[r2SCAN+U+rVV10] Fe(H2PO4)2·2H2O (P2_1/c): average QTAIM atomic volume of Fe = 9.7 Å³, average QTAIM atomic volume of H = 1.4 Å³, average QTAIM atomic volume of P = 2.8 Å³, average QTAIM atomic volume of O = 16.1 Å³
[r²SCAN] CoMg2Y2 (C2/c): Y 4d orbital occupancy per atom = 2.3, E_F-referenced center of mass of the occupied Y 4d partial DOS = -1.41 eV, Co 3d orbital occupancy per atom = 8.0, E_F-referenced center of mass of the occupied Co 3d partial DOS = -1.82 eV
[r²SCAN] HfZr2CoCu2Al3 (Amm2): nearest-neighbour Cu–Al distance = 2.49 Å, nearest-neighbour Co–Al distance = 2.53 Å, nearest-neighbour Hf–Co distance = 2.59 Å, nearest-neighbour Zr–Co distance = 2.63 Å
[r2SCAN+U] Tl4MnPu3O12 (Im-3m): average partial charge on thallium by Bader partitioning = 0.78 e, average partial charge on manganese by Bader partitioning = 1.63 e, average partial charge on plutonium by Bader partitioning = 2.68 e, average partial charge on oxygen by Bader partitioning = -1.06 e